Computed values

RbSeS4 (P-1, no. 2) was studied in r²SCAN+rVV10, where its magnetic moment equals 0.0 μB/atom.

SnSb2Te3 (P-3m1, no. 164) was studied in vdW-DF-cx, where its magnetic moment equals 0.0 μB/atom.

Within r²SCAN+rVV10, YCl3 (C2/m, no. 12) is found to have a magnetic moment of 0.0 μB/atom.

La5Ag3 (I4/mcm) was studied in r2SCAN meta-GGA, where its magnetic moment equals 0.3 μB/atom.

Within r²SCAN+U, Ca2Fe7O11 (C2/m, no. 12) is found to have a magnetic moment of 0.0 μB/atom.

TmMnGe (P-62m) was studied in r2SCAN meta-GGA (remark: 4f moments left out), where its magnetic moment equals 0.0 μB/atom.

AgCoF6 (P-1) was studied in r²SCAN+U, where its magnetic moment equals 0.0 μB/atom.

LiBC4N4 (P-43m) was studied in HSE06 hybrid DFT, where its magnetic moment equals 0.0 μB/atom.

Within r2SCAN meta-GGA, La3Pd2Ge2 (Immm, no. 71) is found to have a magnetic moment of 0.0 μB/atom.

Within r²SCAN+U, CaLaFeSbO6 (P1, no. 1) is found to have a magnetic moment of 0.0 μB/atom.

KHCO3 (P2_1/c, no. 14) was studied in r²SCAN+rVV10, where its magnetic moment equals 0.0 μB/atom.

CuRuO4 (Cmmm) was studied in r2SCAN meta-GGA, where its magnetic moment equals 0.0 μB/atom.